Calculated properties

- tungstenite (tungsten disulphide) in P6_3/mmc, H_i-Mo_W, 2H polytype, at the measured lattice, charge 0, Cs symmetry, local vibrational mode: the 3rd highest of 4, a bend or wag of H across its bond to S: HSE06 hybrid DFT harmonic wavenumber 617 1/cm
- wurtzite gallium(III) nitride in P6_3mc, Sc_Ga-Mn_Ga, charge +1, spin 3/2, about Cs symmetry, nucleus: Ga with 4 N at 1.93 to 2.01 Å, 3.2 Å from the atom with the most spin, mean of 2 alike: HSE06 hybrid DFT (remark: the isotropic part lacks core polarization) Fermi contact term for ⁶⁹Ga 20.2 MHz, dipolar hyperfine coupling T(⁶⁹Ga) (A∥ = A_iso + 2T) 0.93 MHz
- 2H-aluminum nitride, Y_Al-Ti_Al, charge +1, atom: Ti with 4 N at 1.88 to 1.96 Å, part of the defect: r2SCAN ΔSCF (remark: such values missed their lab check, which had only other elements) Ti 2p core-level shift with respect to Ti_Al in the +1 charge state -0.18 eV, initial-state term of ΔEB(Ti 2p) (reference: Ti on the Al site, defect charge +1) -0.17 eV, final-state screening term in ΔEB(Ti 2p) relative to Ti_Al(q = +1) -0.01 eV
- bare (110)-oriented tantalum surface, Cl atom (in ClH2Si; bonded to Si) of the adsorbed product of the step SiH2Cl2 → SiH2Cl* + Cl*, coverage = 0.81/nm2: PBEsol ΔSCF on r2SCAN+rVV10 geometries (remark: not checked against measurements; the product may have lower forms) BE(Cl 2p3/2) + Φ(adsorbate-free surface) − BE(Cl 2p3/2, Cl bonded to Si in SiH2Cl2 gas) -2.42 eV
- the reaction Ni(tmeda)(CH3)Cl* → Ni(tmeda)Cl* + CH3* on Al-terminated NiAl(100), tmeda: tetramethylethylenediamine: harmonic transition-state theory on RPBE//rev-vdW-DF2 (remark: the saddle has no imaginary mode on a rigid slab) log10 of the backward rate constant in site⁻¹ s⁻¹ at 300 °C and unit coverages 1.7
- amorphous In2O3, In atom (with a share of the trapped electrons; neighbours O at 2.14, 2.20, 2.20, 2.28 and 2.30 Å; nearest metal In at 3.14 Å; 2.22 Å from the defect) at an O vacancy (charge 0; the missing O was bonded to 4 In; nearest metals In at 2.0 Å, In at 2.2 Å, In at 2.5 Å, In at 2.5 Å and In at 3.4 Å): r2SCAN meta-GGA (remark: a learned potential made the glass; it may ionize in a larger cell) additional s electron count in the atom's sphere compared with its defect-free value 0.07
- beta-gallium(III) oxide in C2/m, Ca_Ga-Al_Ga, charge 0, spin 1/2, on the Ga site with 6 O at a mean 2.00 Å and the Ga site with 6 O at a mean 2.00 Å, about C1 symmetry, nucleus: O with 3 Ga at 1.84 to 1.96 Å, 2.89 Å from the atom with the most spin: HSE06 hybrid DFT a_iso(¹⁷O) -7.50 MHz, electron–nuclear dipolar coupling constant T for ¹⁷O (A∥ = A_iso + 2T) -6.91 MHz, nuclear quadrupole coupling constant of ¹⁷O 4.54 MHz, asymmetry parameter of the electric-field-gradient (EFG) tensor 0.44, atomic spin population (Voronoi partitioning) 0.037 electrons, s contribution to the site's PAW-sphere spin magnetisation 0.001 electrons
- rhodium silicide in Pnma, Sb diffusion by exchange with a vacancy, at a Si lattice site with a paired Si vacancy, cell axes ordered b < a < c: optB86b-vdW on r2SCAN geometries (remark: not checked against measurements; activation energies built on it missed their lab check) activation energy for migration in the [010] direction 1.49 eV, upper bound on the 3D migration barrier 2.84 eV, E_saddle,max (solute hops) − E_min (solute–vacancy pair) 1.49 eV
- gaseous InCl2(OEt), name: dichloro(ethoxo)indium: G0W0@ωB97X-D3(BJ)//ωB97X-D3(BJ) (remark: not checked against measurements) ionisation energy of occupied level 2, counted from the highest, degenerate levels grouped 10.9 eV, ionisation energy of occupied level 3, counted from the highest, degenerate levels grouped 11.9 eV, ionisation energy of occupied level 4, counted from the highest, degenerate levels grouped 12.1 eV, ionisation energy of occupied level 5, counted from the highest, degenerate levels grouped 12.3 eV, ionisation energy of occupied level 6, counted from the highest, degenerate levels grouped 12.8 eV, ionisation energy of occupied level 7, counted from the highest, degenerate levels grouped 13.7 eV
- rock salt GaN with Cr on 8.33% of the cation sites, stress-free, one quasi-random Ga44Cr4N48 cell: DFT-LDA (remark: not checked against measurements; an electronic state is unsure) lattice constant a 4.177 angstrom
- zinc-blende GaAs in F-43m, Zn on Ga's site next to a vacancy of As, charge +1, spin 1/2, about Cs symmetry, nucleus: Ga with 4 As at 2.45 to 2.47 Å, 4.03 Å from the atom with the most spin, mean of 2 alike: DD-PBE0 on HSE06 geometries (remark: this charge is never the stable one; the isotropic part lacks core polarization) Fermi contact term for ⁶⁹Ga 51.9 MHz, dipolar hyperfine coupling T(⁶⁹Ga) (A∥ = A_iso + 2T) 4.21 MHz
- O interstitial near the amorphous HfO2/amorphous InGaZnO4 interface, 0.7 Å into amorphous InGaZnO4 from interface 2, bonded to 1 Hf + 1 In + 1 O at charge +1 and to 2 Hf + 1 In at charge -2: HSE06 hybrid DFT (remark: one site in one model; the glass itself may hold the carrier; the defect moves or rebonds away from this site; this method missed its lab check; includes rebonding) ΔQ = (Σ mi ΔR_i²)^½ between charge states 0 and -2 13.2 amu^½ Å